Simulation summary

With PBE, we obtain for lanthanum ruthenium copper antimonide (La2RuCuSb4) in No. 115 a net magnetic moment μ of 0.04 Bohr magnetons per atom.

With GLLB-SC, we obtain for tantalum niobium vanadium oxide (Ta2NbVO10) in No. 6 (+2% biaxial strain in the (100) plane) (remark: doubtful) a me* of 3.12 m0.

Calculations on a 2D sheet of hafnium tin sulfide (HfSnS4) (+3% uniaxial strain along a shortest lattice vector) with LDA yield an ionization potential of 6.72 eV.

With LDA, we obtain for NbTaCN in No. 160 a cell volume per atom of 10.7 Å3/atom.

With PBEsol, we obtain for CrCS in No. 31 (+0.8% biaxial strain in the (001) plane) a density of states within about 0.2 eV of the Fermi energy of 0.651 states/eV per atom, a ΔE vs. the undeformed cell of 1.201 meV per atom and a direction-averaged in-plane stress σip (positive for tension) of 2.075 GPa.

With HSE06, we obtain for ordered Sc0.5Al0.5N in No. 156 (on the lattice of ScGaN2) a calculated minimum vertical band gap of 4.503 eV.

Calculations on PF4Cl in No. 129 with PET-MAD-S 1.6 (machine-learned potential) (remark: without LO-TO splitting) yield a highest-frequency Γ mode without LO–TO splitting of 1141 cm⁻¹.

With r2SCAN, we obtain for Ga5B2N7 in R3m a me* of 0.26 m0.

Calculations on SnGeSeTe in No. 26 (+2% biaxial strain in the (100) plane) with r²SCAN+rVV10 yield a me* of 0.26 m0.

Calculations on lonsdaleite (C) with SCC-DFTB (tight binding) (remark: without LO-TO splitting) yield a highest-frequency Γ mode without LO–TO splitting of 1422 cm⁻¹. Experimentally, C (diamond, Fd-3m) has a highest zone-centre phonon of 1332 cm⁻¹ (single crystal, Raman).

With PBE+D3(BJ), we obtain for molybdenum rhenium telluride (MoReTe4) in No. 187 a density of states within about 0.2 eV of the Fermi energy of 0.576 states/eV per atom, a spin polarization near the Fermi level of 22.10 % and a largest on-site spin moment of 0.456 Bohr magnetons.

Calculations on ordered AlP0.5As0.5 in No. 160 (+1.2% biaxial strain in the (0001) plane) with PET-OMat-S+D3(BJ) (machine-learned potential) yield a cell volume per atom of 21.8 Å3/atom.

With WC, we obtain for TaSiC2 in No. 156 (+0.75% biaxial strain in the (0001) plane) a density of states within about 0.2 eV of the Fermi energy of 0.209 states/eV per atom.

With PBE+D3(BJ), we obtain for MgHgI4 in P-4m2 (+1.5% biaxial strain in the (001) plane, other dimensions held) a ΔE vs. the undeformed cell of 1.758 meV per atom and a direction-averaged in-plane stress σip (positive for tension) of 0.463 GPa.

With PBE, we obtain for Nb5C2N3 in No. 166 (+1% biaxial strain in the (10-10) plane) a cell volume per atom of 11.2 Å3/atom.

With LDA, we obtain for intermetallic Cu3Sn in No. 194 (-1% biaxial strain in the (0001) plane) an a-axis length of 5.378 Å, a lattice parameter c of 4.228 Å, a theoretical density of 9.702 g/cm3, an average nearest-neighbor distance of 2.566 Å, a smallest first-neighbour distance of copper of 2.528 Å and a maximum first-shell Cu–neighbour separation r_max of 2.850 Å. When unstrained Cu3Sn (phase not stated) is measured, the density is 8.9 g/cm³ (298 K).

With PBE, we obtain for TiVO3 in R3c (-2.4% biaxial strain in the (11-20) plane) a strain perpendicular to the (11-20) plane of 1.180 %.

With optB88-vdW, we obtain for ordered WS1.25Se0.75 in No. 6 (Pm order with 46% unlike pairs) (remark: doubtful: it includes the strain energy of another functional's geometry) a total energy minus that of the Pm configuration in which 25% of pairs are unlike of -3.363 meV per atom.

Calculations on intermetallic PdCo in No. 166 (-2.25% biaxial strain in the (0001) plane, other dimensions held) with PBEsol (remark: not the ground state) yield a net magnetic moment μ of 0.00 Bohr magnetons per atom. Experimentally, unstrained PdCo (phase not stated) has a saturation moment per atom of 1.16 μB.

Calculations on strontium titanium zirconium selenide (Sr2TiZrSe6) in No. 123 with PBEsol yield a density of states within about 0.2 eV of the Fermi energy of 0.264 states/eV per atom.

Calculations on CrSi2 in P6422 (-2.25% biaxial strain in the (0001) plane) with LDA yield a ΔE vs. the undeformed cell of 17.77 meV per atom and a direction-averaged in-plane stress σip (positive for tension) of -11.81 GPa.

Calculations on W2NbSiGe5 in No. 8 with PET-MAD-S 1.6 (machine-learned potential) yield a shear modulus (VRH average) of 139.2 GPa, a Young's modulus (Voigt–Reuss–Hill average) of 324.7 GPa, a ν_VRH of 0.167, a longitudinal acoustic velocity (polycrystalline average) of 5.789 km s⁻¹, a vt (polycrystal) of 3.662 km s⁻¹ and a Debye characteristic temperature from elastic data of 484.8 K.

Calculations on a 2D sheet of ordered GaSe0.75S0.25 (-1% biaxial strain in its plane) with PBEsol yield a ΔE vs. the undeformed cell of 2.162 meV per atom and a mean normal membrane stress (tension positive) of -1.023 N/m.

With PBE, we obtain for α-Si3N4 in P31c an a-axis length of 7.812 Å, a lattice parameter c of 5.662 Å, a theoretical density of 3.114 g/cm3 and an average nearest-neighbor distance of 1.740 Å. Measurements on it find a = 7.759, c = 5.613 Å (α) and a density of 3.18 g/cm³ (α, ceramic, sintered).